{"compound": "diamond cubic silicon", "space_group": "No. 227", "system": "V_{Si}–Sb_{Si} center, charge 0, spin 1/2, about Cs symmetry, nucleus: Si with 4 Si at 2.35 to 2.36 Å, 3.83 Å from the atom with the most spin, mean of 2 alike", "method": "DD-PBE0 on HSE06 geometries", "remark": "the ground state is unsure", "net spin within the atom's Voronoi cell [electrons]": 0.035}